## IrRh (Pmm2)
TPSS results
remark: doubtful: it includes the strain energy of another functional's geometry
energy relative to the ordered Pmmm structure: -9.128 meV per atom